First-principles data

Formula  Symmetry  Case  Method  Surface energy [J/m²]
red zinc diphosphide  -  (1 1 2) face  r²SCAN  0.86
Tc3Fe9Co  P1, No. 1  (0 2 -1) face  r²SCAN  2.60
TiTaN2  P4/mmm  (210) surface  r²SCAN  1.78
YFe2Si2  I4/mmm  (116) surface  r²SCAN  1.81
MgP4  P21/c  (10-2) surface  r²SCAN  0.90
filled β-Mn-type Mo3Pt2N  -  (2 1 1) face  r²SCAN  2.71
TlAg2GaTe4  I-4, No. 82  (1 2 1) face  r2SCAN+rVV10  0.44
Sr3FeN3  P63/m, No. 176  (11-22) face  r²SCAN  0.88
Ti4WIr3  I4/mmm, No. 139  (1 0 1) face  r²SCAN  2.68
La5Mn5O16  P1, No. 1  (0 1 1) face  r²SCAN  1.28
β-tetraphosphorus pentasulfide  -  (1 0 -2) face  r2SCAN+rVV10  0.19
GaAl2P3  Cc, No. 9  (0 1 0) face  r²SCAN  0.96